DFT results

Formula & System & Method & Remark & avg. bond length (stretching bonds) [Å] \\
\hline
alpha-cristobalite SiO$_2$ (101) surface carrying 4.9 × 10¹⁴ single silanols/cm² & band of the Zn-O stretch of O bonded to Hf and Zn (one mode per cell) at the reacting site after the step Zn-O-H* + Hf(NMe2)4 → Zn-O-Hf(NMe2)3* + HNMe2 (earlier: ZnMe2 binds at O-H and loses Me as CH4, then H2O replaces the grafted group's Me with OH, releasing CH4), 1.6 nm² cell & rev-vdW-DF2 & the product may have lower forms & 1.985 \\